Computed values

1. orthorhombic SrSO₂ in Aea2, orthorhombic: MS1 (remark: doubtful: the cell and its end members may not have kept one structure) enthalpy of mixing ΔH_mix from the Aea2 end members SrS₃ and SrO₃ -550.5 meV/atom
2. monoclinic Sr₂SO₅ in C2, monoclinic: DFT (LDA) (remark: doubtful: it includes the strain energy of another functional's geometry) enthalpy of mixing ΔH_mix from the Aea2 end members SrS₃ and SrO₃ -297.1 meV/atom